We ran r2SCAN+rVV10 on a short-circuited Pt(111)/Hf0.5Zr0.5O2(111)/Pt(111) capacitor with the film in the ferroelectric Pca2_1 phase (6 cation planes thick, ordered alloy, fcc Pt strained to fit the film, abrupt single-domain model, polarization counted from cubic fluorite, polarized from bottom to top, with one O vacancy just above cation plane 5 from the bottom (by its place in the cubic fluorite), on a site that is threefold in the bulk, one per 45 Å², neutral cell) (remark: not checked against measurements; an electrode reconstructed; the vacancy moved to another sort of site, and these values are for that one) and found that its uncorrected E_vac relative to O2 at 0 K is 3.27 eV, its defect-induced Bader electron gain of the bottom electrode's own atoms is 0.02 and its electrons transferred from defect to top-electrode atoms (Bader) is 0.88.

We ran LDA on r2SCAN+rVV10 geometries on (0001)-oriented wurtzite AlN between short-circuited oxygen-terminated RuO2(101) electrodes (8 cation planes thick, rutile RuO2 strained to fit the film, single domain, polarized from bottom to top, with one N vacancy in the outermost layer at the top interface, one per 50 Å², neutral cell) (remark: not checked against measurements; an electrode reconstructed) and found that its uncorrected E_vac relative to N2 at 0 K is 4.28 eV.

When a shorted capacitor of wurtzite AlN (0001) between W(110) electrodes (8 cation planes thick, bcc W strained to fit the film, abrupt single-domain model, polarized from bottom to top, with one N vacancy in the outermost layer at the top interface, one per 42 Å², neutral cell) is calculated with PBEsol with a finer k-mesh on r2SCAN+rVV10 geometries (remark: not checked against measurements), the uncorrected E_vac relative to N2 at 0 K is 3.41 eV.